Simulation summary

According to MACE-MPA-0 (machine-learned potential), tetragonal CuMn<sub>4</sub>Hf<sub>5</sub> [P4/mmm] has a shear modulus (Hill average) of 70.02 GPa, a Young's modulus (Hill average) of 176.5 GPa, an elastic constant C11 of 227.6 GPa, an elastic constant C12 of 67.12 GPa, an elastic constant C13 of 77.76 GPa and an elastic constant C33 of 204.6 GPa.
At the rSCAN level, trigonal B<sub>6</sub>PN<sub>3</sub>Sb<sub>2</sub> [P3m1] shows a density of states within about 0.4 eV of the Fermi level of 0.189 states/eV per atom.
At the evGW@r2SCAN level, monoclinic PdSBr [C2/m] (biaxially strained by +3% in the (001) plane, cell otherwise fixed) shows a calculated band gap of 2.0 eV.
At the LDA level, trigonal Sb<sub>2</sub>AgTe<sub>4</sub> [P3m1] (remark: doubtful: it includes the strain energy of another functional's geometry) shows a formation energy of 0.1 eV/atom.
According to GGA-PBEsol, AgBSe2 [I-42d] has a formation energy of -0.1 eV/atom.
At the r²SCAN level, trigonal Ni<sub>2</sub>Ru<sub>5</sub>Ge<sub>4</sub> [P3m1] shows a lattice constant a of 4.096 Å, a lattice constant c of 10.51 Å, a density of 9.925 g/cm³ and a mean distance to the nearest neighbour of 2.478 Å.
According to GGA-PBEsol, monoclinic HgSn<sub>2</sub>PbTe<sub>4</sub> [P2/m] has a volume of 31 Å³/atom.
At the HSE06+D3 level, monoclinic Bi<sub>2</sub>SrO<sub>4</sub> [C2/m] (under biaxial strain of -3% in the (100) plane) shows a longest distance from Bi to its first shell of neighbours of 2.226 Å and a strain normal to the (100) plane of 0.950 %.
According to GGA-PBEsol, orthorhombic BiAuRb<sub>2</sub> [Cmcm] has a calculated band gap of 0.9 eV.
At the LAK level, hexagonal BaKGeO<sub>3</sub>F [P-6m2] shows a formation energy of -2.4 eV/atom.
According to r²SCAN, MgCd3Te4 [I-42m] has a hole mass (harmonic mean over directions) of 0.279 m_e.
According to HISS, rock-salt NbC [Fm-3m] (+1.12% shear strain between [110] and [001]) (remark: doubtful: the differences between the cells may be largely numerical noise or rounding) has a density of states within about 0.2 eV of the Fermi level of 0.268 states/eV per atom and a mean Fermi velocity of 11.04 10⁵ m/s.
At the r²SCAN level, C15 ZrCo2 [Fd-3m] (+0.5% biaxial strain in the (001) plane) shows a lowest optical phonon at the zone centre (negative if imaginary) of 112.8 cm⁻¹.
At the GGA-PBEsol level, tetragonal Al<sub>4</sub>InP<sub>2</sub>As<sub>3</sub> [I-4m2] shows a hole mass (harmonic mean over directions) of 0.256 m_e, a shear modulus (Hill average) of 38.20 GPa, a Young's modulus (Hill average) of 97.82 GPa, an elastic constant C11 of 133.9 GPa and an elastic constant C12 of 32.93 GPa.
At the MACE-MPA-0 (machine-learned potential) level, orthorhombic Cr<sub>2</sub>Ti<sub>2</sub>CN<sub>3</sub> [Cmm2] shows a formation energy of -1.0 eV/atom.
At the HSE level, orthorhombic PbCoGdSi<sub>2</sub> [Aem2] shows a net magnetic moment of 1.4 μB/atom.